{"compound": "(101)-oriented Ga3V surface", "space_group": "I4/mmm, no. 139", "method": "r2SCAN+rVV10", "work function [eV]": 4.48}
{"compound": "(10-11)-oriented AgK2 surface", "space_group": "P6_3/mmc, no. 194", "method": "r2SCAN+rVV10", "work function [eV]": 2.27}
{"compound": "(02-21)-oriented CoFe3Ti4 surface", "space_group": "R-3m, no. 166", "method": "r2SCAN", "work function [eV]": 3.64}
{"compound": "(0001)-oriented Au4BaK2 surface", "space_group": "R-3m, no. 166", "method": "r2SCAN", "work function [eV]": 2.06}
{"compound": "(111)-oriented AuRuTe4 surface", "space_group": "P2/m, no. 10", "method": "r2SCAN+rVV10", "work function [eV]": 4.99}
{"compound": "Mg3Pt5B", "space_group": "P-62m", "system": "(10-10) surface", "method": "r2SCAN", "work function [eV]": 4.39}
{"compound": "(100)-oriented P2ScZr surface", "space_group": "I4_1/amd, no. 141", "method": "r2SCAN", "work function [eV]": 3.71}
{"compound": "(301)-oriented Cd2Cu4Ga5Na surface", "space_group": "P4/mbm, no. 127", "method": "r2SCAN", "work function [eV]": 4.13}
{"compound": "ZrTa2N4", "space_group": "Cmcm", "system": "(130) surface", "method": "r2SCAN", "work function [eV]": 2.86}
{"compound": "(111)-oriented Rh2SbSc surface", "space_group": "I4/mmm, no. 139", "method": "r2SCAN", "work function [eV]": 3.92}
{"compound": "(110)-oriented ordered Sn0.2Ge0.8 surface", "space_group": "I4_1/a, no. 88", "method": "r2SCAN+rVV10", "work function [eV]": 4.52}
{"compound": "(001)-oriented AlPaPt5 surface", "space_group": "P4/mmm, no. 123", "method": "r2SCAN", "work function [eV]": 4.62}
{"compound": "(110)-oriented Ge6NiSc2 surface", "space_group": "Cmce, no. 64", "system": "non-spin-polarized", "method": "r2SCAN+rVV10", "work function [eV]": 4.28}
{"compound": "Sc2NH2", "space_group": "R-3m", "system": "(0001) surface", "method": "vdW-DF-cx", "work function [eV]": 3.97}
{"compound": "(112)-oriented AlCo2GeTa2 surface", "space_group": "P-4m2, no. 115", "method": "r2SCAN", "work function [eV]": 4.37}
{"compound": "PdAlO4", "space_group": "I41md", "system": "(100) surface", "method": "r2SCAN", "work function [eV]": 7.29}
{"compound": "ThZr5C2N4", "space_group": "P21/m", "system": "(001) surface", "method": "r2SCAN", "work function [eV]": 2.17}
{"compound": "(110)-oriented TaW surface", "space_group": "Cmmm, no. 65", "method": "r2SCAN", "work function [eV]": 4.44}
{"compound": "(201)-oriented CuV surface", "space_group": "P4/nmm, no. 129", "method": "r2SCAN", "work function [eV]": 3.71}
{"compound": "Ir2FeAl", "space_group": "Fm-3m", "system": "(211) surface", "method": "r2SCAN", "work function [eV]": 4.57}
{"compound": "(010)-oriented IrTi surface", "space_group": "Cmcm, no. 63", "method": "r2SCAN", "work function [eV]": 4.19}
{"compound": "(110)-oriented BeCo2Si surface", "space_group": "Fm-3m, no. 225", "method": "r2SCAN", "work function [eV]": 5.17}
{"compound": "(103)-oriented Mg2Pt2Rh surface", "space_group": "I4/mmm, no. 139", "method": "PBEsol", "work function [eV]": 4.38}
{"compound": "LaCu4Al", "space_group": "Cmmm", "system": "(100) surface", "method": "r2SCAN", "work function [eV]": 3.70}
{"compound": "(110)-oriented Ir2O7Pb2 surface", "space_group": "Fd-3m, no. 227", "method": "r2SCAN", "work function [eV]": 5.13}
{"compound": "ScNbFeAl3", "space_group": "R-3m", "system": "(10-11) surface", "method": "r2SCAN", "work function [eV]": 3.84}
{"compound": "Ni3Al2Si3", "space_group": "P4/nmm", "system": "(102) surface, no spin", "method": "r2SCAN", "work function [eV]": 4.75}
{"compound": "MgNbOsIr", "space_group": "F-43m", "system": "(210) surface", "method": "r2SCAN", "work function [eV]": 3.91}
{"compound": "(10-13)-oriented Ge2N2Ti3 surface", "space_group": "P-3m1, no. 164", "method": "r2SCAN", "work function [eV]": 3.75}
{"compound": "(001)-oriented CoNi2 surface", "space_group": "Cmcm, no. 63", "method": "r2SCAN", "work function [eV]": 5.05}
{"compound": "(001)-oriented N10OTi10 surface", "space_group": "P4/mmm, no. 123", "method": "r2SCAN", "work function [eV]": 5.62}
{"compound": "Heusler Pd2MnSb", "space_group": "Fm-3m", "system": "(110) surface", "method": "r2SCAN", "work function [eV]": 4.48}